Q: What does DFT (PBEsol) give for the (11-20) ordered Ga0.5Al0.5N surface (R3m, No. 160) (film thickness 9.4 Å)?
A: The ionization potential is 5.7 eV.

Task: estimate the DFT (PBE) result for the (11-20) surface of Ga4AlSb5 (R3m) (6.6 Å film).
Answer: ionization potential 4.6 eV

Task: estimate the HSE06+D3(BJ) result for the (11-20) surface of Al2NP (R3m) (10.3 Å film).
Answer: ionization potential 5.3 eV

Task: estimate the r2SCAN meta-GGA result for the (110) surface of MgO (F-43m) (11.4 Å film).
Answer: ionization potential 5.7 eV
Measurements on MgO (Fm-3m) find an ionisation energy of 9.1 eV (UPS).

Task: estimate the PBE0@PBE result for the (100) surface of Cs2S3 (Cmc21) (7.6 Å film).
Answer: ionization potential 5.3 eV

Q: What does DFT (PBEsol) give for a 2D sheet of Sn3MgO4 (remark: doubtful)?
A: The ionization potential is 4.8 eV.

Task: estimate the MS2 result for the (11-20) ordered Ga0.5In0.5As0.5Sb0.5 surface (P3m1, No. 156) (film thickness 4.4 Å).
Answer: ionization potential 5.4 eV

Task: estimate the revPBE result for a neutral Se monovacancy (next to 1 Bi and 5 Sb) in a sheet of BiSb3Se2Te4 (supercell size: 20 atoms).
Answer: ionization potential 4.4 eV

Q: What does PW91 give for a (0001)-cut slab of Ba3GaN3 (around 8 Å in thickness, indices relative to the ordered structure's axes, outermost Ga exchanged for Sc)?
A: The ionization potential is 2.4 eV.

Task: estimate the PBE+D3(BJ) result for a 2D sheet of lanthanum oxide iodide (P4/nmm, No. 129) (N = 2 layers).
Answer: ionization potential 6.5 eV

Q: What does PBEsol+D3 give for the (010) LiC surface (Immm, No. 71) (film thickness 16.9 Å)?
A: The ionization potential is 6.1 eV.

Q: What does rVV10 give for a 2D sheet of GeBi2Te4 (R-3m, No. 166) (N = 2 layers)?
A: The ionization potential is 5.1 eV.

Q: What does DFT (PBEsol) give for a (11-20)-cut slab of magnesium silicon arsenide (thickness t ≈ 10 Å (ordered-cell indices))?
A: The ionization potential is 4.7 eV.

Task: estimate the r2SCAN meta-GGA result for a sheet of Mo2WS3Se3 (remark: doubtful).
Answer: ionization potential 6.1 eV

Q: What does r2SCAN meta-GGA give for a 2D sheet of AlGa5Se3S3 (remark: doubtful)?
A: The ionization potential is 6.4 eV.

Q: What does DFT (PBE) give for the (100) surface of Cd2ZnSSe2 (I-4m2) (8.4 Å film)?
A: The ionization potential is 5.7 eV.